Calculated properties

α-cristobalite SiO2(101) with 4.9 single silanols per nm², band of the skeletal bend at C bonded to O and Ru (mixed with the skeletal bend at Ru bonded to seven C and O; the 3rd highest in wavenumber of 3 such; one mode per cell) at the reacting site before the step O-Ru(C5H5)(CO)2* + H2O → O-Ru(OH)(CO)2* + CpH (earlier: RuCpEt(CO)2 binds at O-H and loses Et as C2H6), 1.6 nm² cell by rev-vdW-DF2 (remark: not checked against measurements) → infrared intensity per cell for polarization perpendicular to the surface 5.4 km/mol